DFT results

Formula; Space group; Method; Calculated bandgap energy [eV]
trigonal Al7Ru2Ni6Si2; P-31m; r2SCAN; 0.00
monoclinic BiSbO2S; P2_1/m; evGW0; 2.46
orthorhombic TaAgO3; Pnma; HSE06; 3.37
monoclinic Na7O6P; P2_1; HSE06; 3.67